Computed values

r2SCAN+D4 gives cinnabar (mercury sulfide) (remark: doubtful: it includes the strain energy of another functional's geometry) an E_f of -0.26 eV atom⁻¹. In the lab, it shows a formation enthalpy of -58.16 kJ/mol (298 K, red form).

MACE-MPA-0 (machine-learned potential) predicts that GaAl4As4P (R3m, no. 160) has an E_f of -0.47 eV atom⁻¹.

DFT (PBE) gives In4Te2SeS (Pm, no. 6) an E_f of -0.38 eV atom⁻¹.

DFT (PBEsol) predicts that Ba3CoTa2O9 (P-3m1) has an E_f of -2.84 eV atom⁻¹.

optB88-vdW gives γ-germanium telluride (Pnma, no. 62) an E_f of -0.12 eV atom⁻¹. In experiments on GeTe (R3m), the formation enthalpy is -7.8 kcal/mol (298 K).

MACE-MPA-0 (machine-learned potential) gives HfZr4WN6 (Pm, no. 6) an E_f of -1.48 eV atom⁻¹.

PBEsol+SOC gives AlMoPt2 (Pmm2, no. 25) (remark: doubtful: it includes the strain energy of another functional's geometry) an E_f of -0.51 eV atom⁻¹.

MACE-MPA-0 (machine-learned potential) gives Ba4PdO6 (R-3c, no. 167) an E_f of -2.17 eV atom⁻¹.

DFT (PBEsol) gives ZrSn3S8 (R-3m, no. 166) an E_f of -0.66 eV atom⁻¹.

PET-OMat-S+D3(BJ) (machine-learned potential) predicts that InTaCl8 (P2, no. 3) has an E_f of -1.50 eV atom⁻¹.

DFT (PBE) predicts that Ti2Cl3I3 (Amm2) (remark: doubtful: it includes the strain energy of another functional's geometry) has an E_f of -1.29 eV atom⁻¹.

PW91 gives LaAgBiSb (P4/nmm, no. 129) an E_f of -0.70 eV atom⁻¹.